{"formula": "SnSiC₂", "sg": "P4̄m2", "xc": "r²SCAN", "unit-cell parameter a [Å]": 3.306, "unit-cell edge length c [Å]": 4.737}
{"formula": "InGaAs2", "sg": "Cm", "case": "S substituting for As (site 6 of 6), 16.7% S", "xc": "r²SCAN", "unit-cell parameter a [Å]": 21.33, "unit-cell parameter b [Å]": 4.283, "unit-cell edge length c [Å]": 7.159, "average distance from the impurity site to the 4 nearest atoms [Å]": 2.537, "volumetric strain based on volume per atom [%]": 0.490}
{"formula": "Ge₂SiN₄", "sg": "I4̄2d", "case": "aluminum incorporated on the germanium sublattice, 1 out of 8", "xc": "PBEsol", "unit-cell parameter a [Å]": 6.739, "unit-cell edge length c [Å]": 6.611, "average distance from the impurity site to the 4 nearest atoms [Å]": 1.866, "volumetric strain based on volume per atom [%]": 0.238}
{"formula": "CaMnF4", "sg": "I4/mcm", "xc": "PBE", "unit-cell parameter a [Å]": 5.460, "unit-cell edge length c [Å]": 10.81}
{"formula": "In3GaSe2S2", "sg": "Pm", "case": "Cd substituting for Ga, 1 in 4", "xc": "PBE", "unit-cell parameter a [Å]": 5.113, "unit-cell parameter b [Å]": 4.043, "unit-cell edge length c [Å]": 10.61, "average distance from the impurity site to the 4 nearest atoms [Å]": 2.710, "volumetric strain based on volume per atom [%]": 1.802}
{"formula": "InGaS₃", "sg": "R3c", "case": "tin incorporated on the indium sublattice, 1 out of 6", "xc": "PBE", "unit-cell parameter a [Å]": 6.457, "unit-cell edge length c [Å]": 17.43, "average distance from the impurity site to the 6 nearest atoms [Å]": 2.643, "volumetric strain based on volume per atom [%]": 1.178}
{"formula": "TaTi₃Si₄", "sg": "Pmmm", "xc": "PBE", "unit-cell parameter a [Å]": 3.589, "unit-cell parameter b [Å]": 4.431, "unit-cell edge length c [Å]": 7.570, "density ρ [g/cc]": 6.026, "nearest-neighbor distance averaged over all atoms [Å]": 2.602, "mean separation ⟨d⟩ between tantalum and its 12 closest neighbors [Å]": 2.799}
{"formula": "SnO2", "sg": "Cmmm", "case": "under +1% of biaxial strain in the (110) plane", "xc": "PBEsol", "unit-cell parameter a [Å]": 6.724, "unit-cell parameter b [Å]": 6.801, "unit-cell edge length c [Å]": 3.238}
{"formula": "Ge₂Si₃", "sg": "C2/m", "case": "gallium incorporated on the germanium sublattice (next to 1 Ge and 3 Si), 1 out of 12", "xc": "r²SCAN", "unit-cell parameter a [Å]": 12.99, "unit-cell parameter b [Å]": 3.902, "unit-cell edge length c [Å]": 9.551, "average distance from the impurity site to the 4 nearest atoms [Å]": 2.403, "volumetric strain based on volume per atom [%]": 0.010}
{"formula": "ZrSnS₄", "sg": "C2/m", "xc": "PBE+D3(BJ)", "unit-cell parameter a [Å]": 13.02, "unit-cell parameter b [Å]": 3.638, "unit-cell edge length c [Å]": 6.392, "density ρ [g/cc]": 4.201, "nearest-neighbor distance averaged over all atoms [Å]": 2.556, "cell angle beta (conventional cell) [deg]": 118.0}
{"formula": "GeSb₂Se₄", "case": "chlorine incorporated on the selenium sublattice (next to 3 Ge) in a sheet, 1 out of 16", "xc": "PBEsol", "unit-cell parameter a [Å]": 3.977, "separation of the outermost nuclei along the surface normal [Å]": 10.24, "average distance from the impurity site to the 3 nearest atoms [Å]": 2.712, "relative variation of the area per atom [%]": 1.450}
{"formula": "WMoPt₂", "sg": "Pmm2", "case": "manganese incorporated on the molybdenum sublattice, 1 out of 8", "xc": "r²SCAN", "unit-cell parameter a [Å]": 2.736, "unit-cell parameter b [Å]": 4.483, "unit-cell edge length c [Å]": 4.944, "average distance from the impurity site to the 12 nearest atoms [Å]": 2.786, "volumetric strain based on volume per atom [%]": -0.184}
{"formula": "hexagonal close-packed Pd", "xc": "PBEsol", "unit-cell parameter a [Å]": 2.725, "unit-cell edge length c [Å]": 4.566, "density ρ [g/cc]": 12.04, "nearest-neighbor distance averaged over all atoms [Å]": 2.725, "minimum distance between any two atoms [Å]": 2.725, "experiment": "Pd (Fm-3m): density = 12 g/cm³ (near STP)"}
{"formula": "Ru₂ZnSi", "sg": "P4/mmm", "xc": "PBEsol", "unit-cell parameter a [Å]": 2.914, "unit-cell edge length c [Å]": 6.016, "density ρ [g/cc]": 9.609, "nearest-neighbor distance averaged over all atoms [Å]": 2.519, "minimum distance between any two atoms [Å]": 2.485}
{"formula": "GeSi₃", "sg": "P3m1", "xc": "PBE", "unit-cell parameter a [Å]": 3.901, "unit-cell edge length c [Å]": 19.36}
{"formula": "α-Sc", "xc": "PBE", "unit-cell parameter a [Å]": 3.321, "unit-cell edge length c [Å]": 5.162, "density ρ [g/cc]": 3.029, "nearest-neighbor distance averaged over all atoms [Å]": 3.215, "minimum distance between any two atoms [Å]": 3.215, "experiment": "a = 3.3 Å (hcp, 298 K), density = 2.992 g/cm³ (alpha, hcp, 298 K, pycnometer)"}